Computed values

Pt2NiGa [I4/mmm] by r²SCAN → formation energy -0.45 eV/atom
LiAgLu2Te4 [R3m] by HSE → formation energy -1.24 eV/atom
Rb2CuBeCl6 [P21/m, #11] by r2SCAN+rVV10 → formation energy -1.65 eV/atom
LaAsS [Pnma, #62] by HSE → formation energy -1.85 eV/atom
LuBiHfO2 [I4mm, #107] by r²SCAN → formation energy -2.59 eV/atom
NaBaTaReO6 [F-43m, #216] by r²SCAN → formation energy -2.58 eV/atom
NaSc2InS4 [R-3m, #166] by r2SCAN+rVV10 → formation energy -1.77 eV/atom
Si3O6N [Cmc21, #36] by r²SCAN → formation energy -2.71 eV/atom